First-principles data

(111)-oriented L12 AgPt₃ surface (#221), slab thickness = 6.8 Å
functional: RPBE
work function φ: 5.22 eV

(010)-oriented orthorhombic Au₂Ag surface (#71), slab thickness = 6.1 Å
functional: PW91
work function φ: 4.82 eV